Calculated properties

compound  space group  system  method  remark  E<sub>f</sub> [eV]
In<sub>2</sub>AlN<sub>2</sub>As  P3m1, No. 156  neutral V<sub>N</sub> (next to 4 In), 24-atom simulation cell, with respect to the elemental phases  r²SCAN+SOC  doubtful: it includes the strain energy of another functional's geometry  1.56
Zn6S5Se  Pm  neutral S vacancy (site 5 of 5), 24-atom cell, from the pure elements  PBEsol  -  3.72